Calculated properties

| Formula | Space group | System | measured | Method | Electron affinity [eV] |
|---|---|---|---|---|---|
| w-aluminum nitride(10-10) surface | - | 16.2 Å slab | AlN (P63mc): electron affinity = 1.9 eV | HSE06@PBE | 2.6 |
| 1T-hafnium disulfide | P-3m1, No. 164 | 2D form, 1-layer slab | - | HSE06@PBE | 4.8 |
| beryllium zinc oxide BeZnO2 | P3m1, No. 156 | (11-20) surface plane, 8.9 Å slab | - | rSCAN | 3.4 |
| strontium magnesium oxide SrMgO2 | Pnma, No. 62 | (001) surface plane, 17.1 Å slab | - | r2SCAN | 2.5 |